β-Ga2O3 (C2/m, #12), S-vacancy pair (S_O–V_Ga), on the Ga site with 4 O neighbours at a mean 1.84 Å and the O site with 3 Ga neighbours at a mean 1.87 Å, net spin 1 μB at charge +2 and 0 μB at charge +1, in a metastable form at charge +1
functional: HISS
remark: it has rearranged away from the named sites; one charge is never the lowest (negative U); the same atoms are lower as another defect; the host also self-traps holes; such values missed their lab check
emission bandwidth at 0 K for hole capture by a center of charge +1: 0.56 eV

OH-terminated amorphous InGaZnO4 (6.9 OH nm⁻²), band of the bend of OH bonded to Ga (the lower in wavenumber of 2 such; one mode per cell) at the reacting site before the step O-H* + HfCl4 → O-HfCl3* + HCl, 1.2 nm² cell
functional: rev-vdW-DF2
remark: such values missed their lab check in r2SCAN+rVV10; one small patch, and a learned potential made the glass
harmonic frequency: 824 cm-1